[RPBE on r²SCAN geometries] HfB2 (P6/mmm), interstitial Al diffusion (remark: not checked against measurements; may not be converged with the cell's size): solution energy at the highest saddle (against bulk Al) = 13.16 eV